## first transition state in the aqueous cleavage of the Ge-Ge bond of GeH(GeH3)(OH)-GeH3 (a cluster model of germanium) by water (helped by NH3), 3 further explicit waters, etchant at 1 mol/L, associative path; at this point: Ge-O forms and H transfer
B3LYP-D4/C-PCM results
Ge-Ge bond distance (bond to the leaving group): 2.438 Å
imaginary frequency (absolute value): 821 cm-1
bond-forming Ge–O distance: 2.236 Å
angle of the bond being formed to the leaving-group bond: 88 °

## first transition state in the aqueous cleavage of the Ge-Ge bond of Ge(GeH3)(OH)2-GeH3 (a cluster model of germanium) by F⁻, 2 further explicit waters, etchant at 1 mol/L, associative path; at this point: Ge-F forms
B3LYP-D4/C-PCM results
Ge-Ge bond distance (bond to the leaving group): 2.444 Å
imaginary frequency (absolute value): 63 cm-1
bond-forming Ge–F distance: 2.694 Å
angle of the bond being formed to the leaving-group bond: 79 °